Calculated properties

r2SCAN meta-GGA run on MgZn2S3 (space group I-4m2), +2.25% shear strain between [001] and [110] finished: strain-induced change in total energy = 1.311 meV atom⁻¹, shear stress σ_s = 0.908 GPa
r2SCAN meta-GGA run on NbMo4 (space group R-3m), on the lattice of VMo4 finished: lowest ω_opt(Γ) (< 0 if imaginary) = 223.5 cm-1
HSE06 hybrid DFT run on Sc4S (space group R-3m), at 0.5 GPa finished: calculated E_gap = 0.00 eV
HISS+SOC run on Ba2Au (space group P-3m1) finished: cell volume per atom = 51.9 Å^3/atom
EAM (force field) run on Ta2W2Mo (space group C2/m) finished: lowest ω_opt(Γ) (< 0 if imaginary) = 90.52 cm-1
r2SCAN+SOC run on Fr2TlInI6 (space group Fm-3m) finished: hole effective mass m_h* harmonically averaged over directions = 0.549 m_e
PET-OMat-S (machine-learned potential) run on SrMg4Sc (space group F-43m) (remark: without LO-TO splitting) finished: highest-frequency Γ mode without LO–TO splitting = 306 cm-1
SCAN+rVV10 run on BaMg2AuAg (space group Fmm2) finished: near-Fermi-level density of states (DOS, window half-width ≈ 0.4 eV) = 0.490 states/eV per atom